| formula | space group | method | remark | highest zone-center phonon [cm⁻¹] |
|---|---|---|---|---|
| Mg2SnO4 | Imma, #74 | DFT-r2SCAN | without LO-TO splitting | 738 |
| TiPtRu2 | P4/mmm, #123 | SOGGA | without LO-TO splitting | 235 |